Computed values

## Ta2WMn (P4/mmm)
mBEEF results
density of states within about 0.4 eV of the Fermi level: 0.568 states/eV per atom

## Au2In2Bi (P-3m1)
rMS-RPBEl results
remark: doubtful: it includes the strain energy of another functional's geometry
formation energy: -0.15 eV per atom

## Fe3Co3Pt2 (P21/m), m/n superlattice, m = 2, n = 2
PBEsol+DMFT results
largest lasting moment of a d shell in the paramagnet: 1.906 μB
largest instantaneous moment of a d shell: 2.462 μB
mass enhancement of the quasiparticles: 3.025

## Zn2Cd2S2SeTe (C2), 1 + 1 superlattice
DFT-r2SCAN results
median energy of the optical transitions: 5.577 eV

## MnFePt2Ni4 (P-4m2), m/n superlattice, m = 2, n = 2
DFT-PBEsol results
calculated band gap: 0.00 eV

## Al2SeSBrCl (Pm), 1 + 1 superlattice
rev-vdW-DF2 results
volume: 25.4 Å³ per atom

## KInAs (C2/m)
DFT (LDA) results
calculated band gap: 0.24 eV

## In2Ga2PN2Sb (C2), m/n superlattice, m = 1, n = 1
DFT-PBEsol results
density of states within about 0.4 eV of the Fermi level: 0.155 states/eV per atom

## W4Ni (I4/m)
DFT-r2SCAN results
density of states within about 0.4 eV of the Fermi level: 0.851 states/eV per atom

## BaRh3Pb2 (P6/mmm)
PET-OMat-S (machine-learned potential) results
volume: 22.9 Å³ per atom

## FeNiAu2 (P4mm)
DFT-PBEsol results
formation energy: 0.06 eV per atom

## Zr2PdAuGa2 (P-3m1), m/n superlattice, m = 2, n = 2
DFT-HSE06 results
volume: 17.7 Å³ per atom